Within r2SCAN, MnNiRh4Ga2 in P4/mmm is found to have a Ni–Rh nearest-neighbor distance of 2.57 Å, a Rh–Ga nearest-neighbor distance of 2.57 Å and a Mn–Rh nearest-neighbor distance of 2.61 Å.

Within r2SCAN, Ga₂Au₄MgBa in R3̄m is found to have an Au–Ga nearest-neighbor distance of 2.67 Å, a Mg–Au nearest-neighbor distance of 2.70 Å and a Ba–Au nearest-neighbor distance of 3.37 Å.

MnLa₂LiSe₅ in Cmc2₁ was studied in r2SCAN, where its Li–Se nearest-neighbor distance equals 2.47 Å, its Mn–Se nearest-neighbor distance equals 2.50 Å and its La–Se nearest-neighbor distance equals 3.02 Å.

Tm2Te4O11 in C2/c was studied in r2SCAN, where its Te–O nearest-neighbor distance equals 1.84 Å and its Tm–O nearest-neighbor distance equals 2.20 Å.

CsBaC₂O₆ in C2/c was studied in r2SCAN, where its C–O nearest-neighbor distance equals 1.27 Å, its Ba–O nearest-neighbor distance equals 2.70 Å and its Cs–O nearest-neighbor distance equals 3.12 Å.

Within r2SCAN+rVV10, ThNa₂K₂Se₄ in C2/m is found to have a Na–Se nearest-neighbor distance of 2.84 Å, a Th–Se nearest-neighbor distance of 2.89 Å and a K–Se nearest-neighbor distance of 3.22 Å.

Within r2SCAN, BiSn₃Rh₄Sr₂ in P4̄m2 is found to have a Rh–Sn nearest-neighbor distance of 2.62 Å, a Rh–Bi nearest-neighbor distance of 2.70 Å and a Sr–Rh nearest-neighbor distance of 3.47 Å.

Within r2SCAN, PdLiCsF₆ in P312 is found to have a Pd–F nearest-neighbor distance of 1.92 Å, a Li–F nearest-neighbor distance of 2.05 Å and a Cs–F nearest-neighbor distance of 2.94 Å.

Within r2SCAN, PdBaO₃ in P6₃cm is found to have a Pd–O nearest-neighbor distance of 2.01 Å and a Ba–O nearest-neighbor distance of 2.73 Å.

PdK₂BrCl₃ in Amm2 was studied in r2SCAN+rVV10, where its Pd–Cl nearest-neighbor distance equals 2.32 Å, its Pd–Br nearest-neighbor distance equals 2.44 Å and its K–Cl nearest-neighbor distance equals 3.18 Å.

Ga₃Ni₄V in P4/mmm was studied in r2SCAN, where its Ni–Ga nearest-neighbor distance equals 2.47 Å and its V–Ni nearest-neighbor distance equals 2.54 Å.

Within r2SCAN+rVV10, C₇H₇CaNO₆ in C2/c is found to have an O–H nearest-neighbor distance of 0.98 Å, a C–H nearest-neighbor distance of 1.08 Å, a C–O nearest-neighbor distance of 1.26 Å, a C–N nearest-neighbor distance of 1.33 Å, a minimum C–C interatomic distance of 1.39 Å and a Ca–O nearest-neighbor distance of 2.31 Å.